Calculated properties

Task: estimate the r2SCAN+rVV10 result for CsSbN2 (Pbca).
Answer: atomic volume 20.1 Å³ per atom

Q: What does r2SCAN give for Nb₂Si (No. 140)?
A: The formation energy from the elements is -0.63 eV/atom.

Q: What does r2SCAN+rVV10 give for Bi2Ti4O11 (C2/c)?
A: The shear modulus G is 70 GPa and the E is 178 GPa.

Task: estimate the r2SCAN result for the LaCu₂Si (112̄4) surface (No. 194).
Answer: surface energy 1.21 J/m²

Q: What does r2SCAN give for K₃Ca₁₂Bi₄Se₃Br₉ (No. 155)?
A: The density ρ is 4.04 g/cc, the decomposition energy (negative if stable) is 64 meV per atom and the atomisation energy per atom is 3.62 eV/atom.

Q: What does r2SCAN+rVV10 give for MgZnGe₂AsP₃ (No. 1)?
A: The atomic volume is 21.4 Å³ per atom.

Q: What does r2SCAN+rVV10 give for Bi₂Se₃ (No. 12)?
A: The density ρ is 7.31 g/cc, the decomposition energy (negative if stable) is 33 meV per atom and the atomisation energy per atom is 3.05 eV/atom.
Experiment gives Bi2Se3 (R-3m) a density of 7.7 g/cm³ (293 K) and a cohesive energy of 2.62 eV per atom (heats of formation).

Task: estimate the r2SCAN+rVV10 result for Ba3NiScGeO4 (P4/nmm).
Answer: shear modulus G 41 GPa and E 106 GPa